Calculated properties

BaAuSe3 (space group P21/m) by r²SCAN+rVV10 (remark: elastically unstable) => elastic constant C$_{46}$ -6.0 GPa
B$_4$NbY (space group P6/mmm, #191) by DFT (r2SCAN) => 4d-projected local density of states at the Fermi level per eV per yttrium atom 0.24, 4d-projected local density of states at the Fermi level per eV per niobium atom 0.45, 2p-projected local density of states at the Fermi level per eV per boron atom 0.063
YScPdAg (space group P4mm) by DFT (r2SCAN) => lightness (L*) 73, a* coordinate in CIELAB color space 3, yellowness (b*) 20, C*$_{ab}$ 20
Tl3LaCe2Se6 (space group C2/m) by r²SCAN+rVV10 => V$_{zz}$(La) 3.87 ×10²¹ V/m², EFG asymmetry parameter η at the La site 0.06, magnitude of the La quadrupole coupling constant 19.3 MHz, highest nuclear quadrupole resonance frequency of lanthanum 4.13 MHz
YCd2 (space group P6/mmm) by DFT (r2SCAN) => width of the hyperbolic region 0.00 eV, interband ε$_2$ averaged over 800–2500 nm 20
AlF$_6$FeTl (space group C2, #5) by r²SCAN+U => Fe magnetic moment 3.50 μB
Mn$_6$Nb$_5$Ti (space group Immm, #71) by DFT (r2SCAN) (remark: metallic, and in good metals electrons carry most of the heat) => B/G ratio 2.16, speed of longitudinal sound waves 6.63 km s⁻¹, transverse wave speed c$_T$ 3.55 km s⁻¹, mean acoustic wave velocity 3.96 km s⁻¹, characteristic Debye temperature Θ 489 K, minimum phonon thermal conductivity 1.3 W/(m K)
O$_8$Sn$_3$Sr$_2$ (space group C2/m, #12), Sn-119 Moessbauer spectrometry by DFT (r2SCAN) => average isomer shift relative to CaSnO$_3$ or SnO$_2$ 0.23 mm/s
Fe$_3$GeNb$_2$ (space group P6$_3$/mmc, #194) by DFT (r2SCAN) => shear elastic modulus 92.5 GPa, Young modulus 236 GPa, Poisson's coefficient ν 0.28, D$_{calc}$ 8.50 g/cm³, bulk modulus B 173 GPa, universal anisotropy index (5G_V/G$_R$ + K$_V$/K$_R$ − 6) 0.25
InSe$_3$Sn$_2$ (space group I4/mmm, #139) by r²SCAN+rVV10 => 5s-projected local density of states at the Fermi level per eV per indium atom 0.45, 5p-projected local density of states at the Fermi level per eV per indium atom 0.13, 5s-projected local density of states at the Fermi level per eV per tin atom 0.027, 5p-projected local density of states at the Fermi level per eV per tin atom 0.083, 4p-projected local density of states at the Fermi level per eV per selenium atom 0.16
Ca$_3$S$_4$Sb$_2$Te$_2$ (space group R-3m, #166) by r²SCAN+rVV10 => shear elastic modulus 25.2 GPa, Young modulus 62.8 GPa, Poisson's coefficient ν 0.25, D$_{calc}$ 4.30 g/cm³, bulk modulus B 39.3 GPa, universal anisotropy index (5G_V/G$_R$ + K$_V$/K$_R$ − 6) 0.87
Ba2SrAs2 (space group P-3m1) by r²SCAN+rVV10 => m$_e$* 0.42 m_0
GaOY$_3$ (space group Pm-3m, #221) by DFT (r2SCAN) => ε$_1$ at 633 nm -14, imaginary permittivity ε″ at 633 nm 31
Sc2HfAu3 (space group Cmmm) by DFT (r2SCAN) => maximum ρλ over the transport axes 10.7 ×10⁻¹⁶ Ω m²
B$_2$Na$_4$O$_5$ (space group C2/c, #15) by r²SCAN shifted to the HSE06 gap => threshold energy for direct absorption of 1 per micrometer 6.35 eV, calculated absorption onset relative to the band gap 0.68 eV, threshold energy for direct absorption of 10 per micrometer 7.54 eV, coefficient of direct absorption for 589 nm light 0.00 per μm, limiting efficiency of a 0.5-micrometre-thick solar cell based on the direct absorption spectrum 0.0 %
Sr2RuAgN (space group P4/mmm) by DFT (r2SCAN) => maximum ρλ over the transport axes 53.3 ×10⁻¹⁶ Ω m²
Au$_2$CsKSe$_2$ (space group Amm2, #38) by r²SCAN+rVV10 shifted to the HSE06 gap => calculated absorption onset relative to the band gap 0.71 eV, threshold energy for direct absorption of 10 per micrometer 3.56 eV, coefficient of direct absorption for 589 nm light 0.00 per μm, limiting efficiency of a 0.5-micrometre-thick solar cell based on the direct absorption spectrum 2.9 %
Pt$_2$Sn$_3$Y$_3$ (space group P-62m, #189) by DFT (r2SCAN) => width of the hyperbolic region 0.00 eV, interband ε$_2$ averaged over 800–2500 nm 44
MnNi$_2$Pt$_6$ (space group C2/m, #12) by DFT (r2SCAN) => max. atomic-sphere spin moment m$_s$ 3.93 μB
Rb3Sr2RuO6 (space group C2/m) by DFT (r2SCAN) => m$_e$* 8.10 m_0
Ca2Ga2Ge (space group C2/m) by DFT (r2SCAN) => electronic DOS at the Fermi energy 0.27 per eV per atom
Rb4Y3PuTe8 (space group R-3m) by r²SCAN+rVV10 => m$_h$ (∥ ab) 0.67 m_0, hole effective mass along c 7.6 m_0
PdPt$_{14}$Zn (space group Amm2, #38) by DFT (r2SCAN) => N(E$_F$) including spin-orbit coupling 1.45 per eV per atom
Sr20Ta8O39 (space group P1) by hybrid DFT (HSE06) => calculated E$_g$ 0.00 eV